Task: estimate the DFT-r2SCAN result for CuNiCl3I (P1) (remark: not the ground state).
Answer: D(E) averaged from about 0.2 eV below to about 0.2 eV above EF 0.328 states/eV per atom, spin polarisation near the Fermi level -79.36 % and maximum local spin moment 1.561 μ_B

Task: estimate the PBEsol+DMFT result for WVO4 (I41md).
Answer: maximum long-time d-shell magnetic moment in the paramagnetic phase 0.431 μ_B, max. d-shell μ_inst 1.603 μ_B and quasiparticle mass enhancement 1.413